Simulation summary

DFT-r2SCAN predicts that tetragonal AgZnGaTe3 [I-42d, no. 122] (temperature: 300) has a lattice thermal conductivity along [001] at room temperature obtained by solving the BTE with r2SCAN force constants of 2.27 W/(m·K).
DFT-r2SCAN predicts that monoclinic ZnBeGe2N4 [Pc, no. 7] (temperature: 300) has a lattice thermal conductivity along [001] at room temperature obtained by solving the BTE with r2SCAN force constants of 45.23 W/(m·K).